Computed values

| formula | symmetry | system | functional | remark | WF [eV] | measured |
|---|---|---|---|---|---|---|
| alpha-rhombohedral B | - | (10-11) slab, 12.0 Å thick film | DFT-r2SCAN | - | 4.71 | B (phase not stated): work function 4.5 eV (photoelectric) |
| Ti<sub>5</sub>Ru<sub>6</sub>Sb | #71 | (001) slab, 19.6 Å thick film | r2SCAN+SOC | - | 4.67 | - |
| Cu<sub>3</sub>Sn | #194 | (0001) slab, 8.5 Å thick film | DFT-r2SCAN | doubtful | 4.57 | - |
| Ca<sub>4</sub>Mg | #114 | (110) slab, 9.9 Å thick film | DFT-r2SCAN | - | 2.64 | - |
| Sr<sub>4</sub>Cu<sub>2</sub>Al<sub>3</sub> | #12 | (110) slab, 15.5 Å thick film | DFT-HSE06 | - | 2.59 | - |
| Mg<sub>3</sub>PtAu<sub>2</sub> | #123 | (110) slab, 9.0 Å thick film | DFT-HSE06 | - | 4.10 | - |
| PoSbBr | P3m1 | sheet, 4 layers | HISS+SOC | doubtful | 6.75 | - |
| W6Ag | R-3 | (10-11) surface, 7.8 Å film | r2SCAN+rVV10 | - | 4.38 | - |
| BaAuO<sub>2</sub> | #166 | (11-20) slab, 10.4 Å thick film | WC | - | 4.27 | - |
| SrNiCuSi | P-6m2 | (11-20) surface, 4.0 Å film | HISS | - | 3.12 | - |
| HfRhGe | P-62m | (10-10) surface, 22.7 Å film | DFT-HSE06 | - | 3.92 | - |
| PtIn<sub>2</sub> | #140 | (101) slab, 8.5 Å thick film | AM05 | - | 4.11 | - |